Calculated properties

## BeGeN2 in Pna21
DFT (r2SCAN) results
rigidity modulus: 157 GPa
Young's modulus (Y): 377 GPa

## Ni3TbB2 in P6/mmm
DFT (r2SCAN) results
atomic volume: 11.1 Å³ per atom

## Bi5Pb15Tl7O (01-12) surface in R3m
r²SCAN+rVV10 results
surface formation energy: 0.44 J/m²

## Li2Pt2Ti2O9 in P-3c1
DFT (r2SCAN) results
rigidity modulus: 48 GPa
Young's modulus (Y): 128 GPa

## V2MgRb2Cs4PoO8 in P-3m1, nitrogen substituting for oxygen
the study of a defect (r²SCAN, against HSE06's band edges, with one trapped carrier's self-interaction removed) results
formation energy of the defect with the Fermi level at mid-gap, under growth conditions that favour it: 1.27 eV

## Sc4InN3 in P63/mmc, (10-12) surface
DFT (r2SCAN) results
work function: 3.07 eV

## KCsC8 in P-3m1
r²SCAN+rVV10 results
formation energy per atom: -0.05 eV per atom

## Rh2(TeO3)3 in Pnma
DFT (r2SCAN) results
total magnetic moment per atom: 0.00 μB per atom

## AlGaHgLi2S5 in C2
DFT (r2SCAN) results
formation energy per atom: -1.09 eV per atom

## Cr8Ni3Al in C2/m
DFT (r2SCAN) results
largest atomic magnetic moment: 2.51 μB
magnetization: 0.02 T
unsigned degree of spin polarisation at EF: 15 %

## HfBaSi3O9 in P-6c2, hydrogen interstitial defect
r²SCAN, against HSE06's band edges results
donor depth below Ec: 2.31 eV
acceptor ionization energy: 4.17 eV
ionisation energy of the defect's deepest level with respect to the closer band edge: 2.31 eV
defect formation energy of the +1 hydrogen interstitial at the valence band edge with respect to gaseous H2: -2.01 eV

## Ce2ZrO6 in C2/c, (31-1) surface
DFT (r2SCAN) results
ionization potential (IP): 6.62 eV

## Ga11ZnBi12O48 in Cmmm
hybrid DFT (HSE06) results
remark: the magnetic order is undecided
largest atomic magnetic moment: 0.18 μB
magnetization: 0.01 T

## FeAsO4·H2O in C2/c, element: O
r²SCAN+U results
surface V_O formation energy: 1.51 eV

## Co24CsGe26 in C2
DFT (r2SCAN) results
calculated density: 8.11 g/cm^3
ΔE vs. competing phases: 100 meV per atom
crystal binding energy relative to isolated atoms: 4.23 eV per atom
Fermi-level density of states: 0.23 per eV per atom

## HfZrTiSi4SbSe in Cmcm
DFT (r2SCAN) results
bulk modulus B: 78 GPa